Computed values

At the G0W0@ωB97X-D3(BJ)//ωB97X-D3(BJ) level, gaseous SiMe3(nBu) (name: butyltrimethylsilane) (remark: not checked against measurements) shows an IE of occupied level 16, numbered from the top with degenerate levels merged of 20.5 eV, an IE of occupied level 17, numbered from the top with degenerate levels merged of 22.0 eV, an IE of occupied level 18, numbered from the top with degenerate levels merged of 22.7 eV, an IE of occupied level 19, numbered from the top with degenerate levels merged of 23.3 eV and an IE of occupied level 20, numbered from the top with degenerate levels merged of 25.1 eV.